Simulation summary

r2SCAN run on GaAl3As3Bi in R3m, (11-20) surface, 4.1 Å film finished: specific surface energy = 0.50 J/m^2
PBE run on (110)-oriented YInN2 surface in P4/mmm, film 9.5 angstroms in thickness (remark: doubtful: it includes the strain energy of another functional's geometry) finished: specific surface energy = 0.73 J/m^2